Simulation summary

When 3-fold VO beside the dopant in Sn-doped HfO2 (5 nm) on SiO2 (3 nm) is calculated with r²SCAN (Freysoldt), the binding energy is 0.379 eV, the MW is 1.86 V, the common logarithm of the retention lifetime in seconds is 2.65 and the log10 erase time (s) is -0.268.